Computed values

Q: What does harmonic transition-state theory on rev-vdW-DF2 give for the elementary step HCOOH* → HCOO* + H* on CH2CHCH2-covered Rh(111) with 3.0 preadsorbed CH2CHCH2 per nm² (A = 1.01 nm²) (remark: this method missed its lab check on clean surfaces' barriers; any barrier to entering the layer is left out)?
A: The log10 of the probability of reaction per impinging gas molecule at 300 °C, provided the layer does not block it is 0.0.

Q: What does harmonic transition-state theory on rev-vdW-DF2 give for N2H4* dissociation to 2 NH2* on the Ru(0001) surface covered with 2.9 PF3 per nm² (A = 1.02 nm²) (remark: this method missed its lab check on clean surfaces' barriers; any barrier to entering the layer is left out)?
A: The log10 of the probability of reaction per impinging gas molecule at 300 °C, provided the layer does not block it is 0.0.